Simulation summary

Task: estimate the r2SCAN result for orthorhombic Pt5Ga2 (space group Pnma, No. 62).
Answer: computed E_gap with SO coupling 0.00 eV

Task: estimate the r2SCAN result for monoclinic Sc8NiSn2 (space group C2/m, No. 12).
Answer: computed E_gap with SO coupling 0.00 eV